compound & system & method & remark & result \\
\hline
mono-F-terminated Si(100)-(2×1) (one F bonded to each dimer atom) & etch step F2(g) → F (on a further Si and a further Si) + F (on its neighbour Si), with the surface's Si-Si parted (the first reaction of F2 near the Si-Si dimer bond of (*Ge)(*Si)(*SiF)SiF; Ge in place of one of the site's Si neighbours), 1.18 nm² cell & r2SCAN+rVV10 & - & zero-point correction to the adsorption energy before reaction 0.03 eV; zero-point correction to the reaction energy (from the separated reactants to the product) 0.05 eV \\
hydroxylated monoclinic-phase ZrO$_2$ ($\bar{1}$11), bridging OH site density 4.5 per nm² & reaction OH* + MeSO3H → O3SMe* + H2O (surface group's replacement), 1.33 nm² cell & r2SCAN+rVV10 & - & zero-point correction to the adsorption energy before reaction -0.02 eV \\
MgCl$_2$(10$\bar{1}$4) & ligand transfer Cl* + H(Me2amd) → Me2amd* + HCl (Me2amd = N,N'-dimethylacetamidinate), which hands Me2amd to a top Mg atom (originally bonded to 5 Cl), 1.56 nm² cell & r2SCAN+rVV10 & - & zero-point correction to the adsorption energy before reaction 0.06 eV \\
amorphous SiO$_2$ with 4.1×10¹⁴ OH/cm² & reaction O-H* + SiMe3(OEt) → O-SiMe2(OEt)* + CH4 (first ligand exchange), 1.45 nm² cell & r2SCAN+rVV10 & one patch of a glass that a learned potential made & zero-point correction to the adsorption energy before reaction 0.01 eV; zero-point correction to the reaction energy (from the separated reactants to the separated products) -0.04 eV \\
clean Si$_{0.25}$Ge$_{0.75}$(001)-(2×1), coherently strained to the Si lattice constant (−3.0%) & reaction GeH4(g) → GeH3* + H* (dissociative adsorption) at the two atoms of one dimer (bare Si and bare Si), 2.36 nm² cell & r2SCAN+rVV10 & one random arrangement of the alloy & zero-point correction to the adsorption energy before reaction 0.03 eV \\
W(110), with half a layer of O in threefold hollows (2×1) & etch step HBr(g) → Br (on 3 W) + H (on 1 O) (HBr splitting its H-Br bond, starting over W and O), 1.13 nm² cell & r2SCAN+rVV10 & - & zero-point correction to the adsorption energy before reaction 0.03 eV; zero-point correction to the reaction energy (from the separated reactants to the product) 0.15 eV \\
(10$\bar{1}$0)-oriented β-Si$_3$N$_4$ covered by NH$_2$ and NH species at respective areal densities of 4.5 and 4.5 per nm² & etch step (*N)3Si(NH2) + H2O(g) → (*N)2Si(NH2)(OH) + *NH (H2O breaking the Si-N back bond), 1.32 nm² cell & r2SCAN+rVV10 & - & zero-point correction to the adsorption energy before reaction 0.09 eV \\
fluorinated monoclinic HfO2(-111), with 18.3 F per nm² & ligand transfer F* + AlCl(CH3)2 → Cl* + AlF(CH3)2, which hands Cl to a top Hf atom (originally bonded to 5 F and 3 O; already with 2 Cl in place of as many F; already 2.8 Å from its original site), 1.31 nm² cell & r2SCAN+rVV10 & the starting surface has a lower form; the surface is metastable, as it has a lower form & zero-point correction to the adsorption energy before reaction 0.05 eV; zero-point correction to the reaction energy (from the separated reactants to the separated products) 0.00 eV \\
uncovered (010) face of NiSi in the Pnma axis convention where b is the smallest lattice constant & etch step SF6(g) → 2 F (each on 1 Si) + SF4 (on 1 Ni), where the SF4 is held only through its F, with no bond from its S to the surface (SF6 breaking its S-F bond), 1.13 nm² cell & r2SCAN+rVV10 & the surface is metastable, as it has a lower form & zero-point correction to the adsorption energy before reaction 0 eV; zero-point correction to the reaction energy (from the separated reactants to the product) -0.11 eV \\
N-adatom 2×2 surface of AlN(0001), covered with H & reaction AlCl3(g) + H* → AlCl2* + HCl(g) (exchange with a surface group; the molecule's Cl atom bonds to the surface group's H atom, and the rest of the molecule stays on the surface) at a surface N adatom, 1.00 nm² cell & r2SCAN+rVV10 & - & zero-point correction to the adsorption energy before reaction 0.03 eV; zero-point correction to the reaction energy (from the separated reactants to the separated products) -0.12 eV \\
fivefold-coordinated site on the α-AlF$_3$ (01$\bar{1}$2) surface & ligand transfer F* + TiCl4 → Cl* + TiFCl3, which hands Cl to a top Al atom (originally bonded to 5 F), 1.92 nm² cell & r2SCAN+rVV10 & - & zero-point correction to the adsorption energy before reaction 0.03 eV \\
pristine (101) facet of anatase TiO$_2$ & etch step SF4(g) → F (on 1 Ti) + SF3 (on 1 O) (SF4 breaking its S-F bond), 1.16 nm² cell & r2SCAN+rVV10 & - & zero-point correction to the adsorption energy before reaction 0.02 eV; zero-point correction to the reaction energy (from the separated reactants to the product) 0.01 eV \\
otherwise hydrogen-covered (000$\bar{1}$) face of 4H-SiC with bilayer steps & reaction SiH2Cl2(g) → SiHCl2* + H* (dissociative adsorption; SiHCl2 goes to the Si atom and H to the C atom) at an atom of a step's edge and the lower terrace's nearest (bare Si and bare C), 2.62 nm² cell & r2SCAN+rVV10 & - & zero-point correction to the adsorption energy before reaction 0.01 eV; zero-point correction to the reaction energy (from the separated reactants to the product) 0.12 eV \\
amorphous InGaZnO$_4$ with 6.9×10¹⁴ OH/cm² & reaction O-Sn(NMe2)3* + H2O → O-Sn(NMe2)2(OH)* + HNMe2 (co-reactant's ligand exchange; following O-H* + Sn(NMe2)4 → O-Sn(NMe2)3* + HNMe2; the grafted Sn is bonded to two O of the surface), 1.16 nm² cell & r2SCAN+rVV10 & one patch of a glass that a learned potential made & zero-point correction to the adsorption energy before reaction 0.12 eV; zero-point correction to the reaction energy (from the separated reactants to the separated products) 0.07 eV \\
clean NiAl(110) slab & etch step SF6(g) → 2 F (each on 1 Al) + SF4 (on 1 Ni), where the SF4 is held only through its F, with no bond from its S to the surface (SF6 breaking its S-F bond), 0.92 nm² cell & r2SCAN+rVV10 & - & zero-point correction to the adsorption energy before reaction 0.01 eV; zero-point correction to the reaction energy (from the separated reactants to the product) -0.14 eV \\
uncovered Ru(0001) surface & reaction AlMe3 → AlMe2* + Me* (dissociative adsorption), 1.01 nm² cell & r2SCAN+rVV10 & - & zero-point correction to the adsorption energy before reaction 0.01 eV; zero-point correction to the reaction energy (from the separated reactants to the product) 0.01 eV \\
clean Si(001) 2×1 & reaction SiH4(g) → SiH3* + H* (dissociative adsorption; SiH3 goes to the Sn atom and H to the Si atom) at the two atoms of one dimer (bare Si and bare Sn), 2.36 nm² cell & r2SCAN+rVV10 & - & zero-point correction to the adsorption energy before reaction 0.04 eV; zero-point correction to the reaction energy (from the separated reactants to the product) 0.05 eV \\
fluorinated α-Al$_2$O$_3$ (0001) surface with an F coverage of 15.3 nm⁻² & ligand transfer F* + Hhfac → hfac* + HF, which hands hfac to a top Al atom (originally bonded to 3 O and 3 F), 1.37 nm² cell & r2SCAN+rVV10 & - & zero-point correction to the adsorption energy before reaction 0 eV \\
Si0.5Ge0.5(100)-(2×1), with one Cl on each dimer atom & etch step Cl(g) → Cl (on its neighbour Si), with the surface's Ge-Si parted (the first reaction of Cl• near the Ge-Si dimer bond of (*Si)2(*SiCl)GeCl), at a site where one Si atom starts bonded to Cl at 2.04, Ge at 2.38, Ge at 2.39, Ge at 2.46 Å, 1.22 nm² cell & r2SCAN+rVV10 & one random arrangement of the alloy; without the halogen atom's spin-orbit coupling & zero-point correction to the adsorption energy before reaction 0.01 eV \\
unmodified (10$\bar{1}$0) surface of B4-type (wurtzite) ZnO & ligand transfer O* + Hacac → O-H* + acac*, which hands acac to a top Zn atom (originally bonded to 3 O), 1.34 nm² cell & r2SCAN+rVV10 & - & zero-point correction to the adsorption energy before reaction 0 eV; zero-point correction to the reaction energy (from the separated reactants to the product) 0.00 eV \\
InP(110) clean surface & reaction Mg(C5H5)2(g) → MgC5H5* + C5H5* (dissociative adsorption; MgC5H5 goes to the P atom and C5H5 to the In atom) at two bonded surface atoms (bare In and bare P), 1.47 nm² cell & r2SCAN+rVV10 & - & zero-point correction to the adsorption energy before reaction 0.00 eV; zero-point correction to the reaction energy (from the separated reactants to the product) -0.02 eV \\